First-principles data

1. SnGeS2Se2, 2D sheet: GGA-PBEsol IP 5.94 eV
2. Ga5As2Sb3, slab model of the (100) surface, approximately 8 Å thick, {110} in cubic notation: LDA IP 4.89 eV
3. CdHgS2, slab model of the (11-20) surface, approximately 8 Å thick, {110} in cubic notation, with selenium replacing the outermost sulfur: GGA-PBE IP 5.52 eV
4. AgCuF4 (space group P21/c), (001) surface, 11.4 Å film: LDA IP 7.45 eV
5. MgZn3O4(010) (space group #38), thickness t = 11.9 Å: GGA-PBE IP 5.90 eV
6. thortveitite-type Cd2As2O7 (space group C2/m), (110) surface, 5.5 Å film: HSE06@PBE IP 8.87 eV
7. Ga3Se2S (space group #8), 2D sheet, 2-layer slab: LDA IP 5.67 eV
8. Si2GeSn(11-20) (space group #156), 8.2-Å-thick slab passivated with hydrogen: GGA-PBE IP 4.77 eV
9. CaMg2I6 (space group C2/m), sheet, 2 layers: PBE+D3(BJ) IP 6.39 eV
10. SnGeBi2Sb2Te8, sheet: HSE (remark: doubtful) IP 5.12 eV
11. potassium chloride(001), thickness t = 15.6 Å: PBE+D3 IP 6.26 eV; vs expt.: KCl (Fm-3m): ionisation energy = 8.72 eV (photoelectric threshold)
12. ScInN2 (space group P4/mmm), (110) surface, 4.5 Å film: r²SCAN IP 3.86 eV